crystal & space group & case & theory & electron affinity [eV] \\
\hline
C$_{14}$H$_{16}$CuN$_{6}$S$_{2}$ & Cmc2$_{1}$ & (010) surface, N termination above 2 H, from the bulk band edges & r2SCAN+rVV10 & 4.4 \\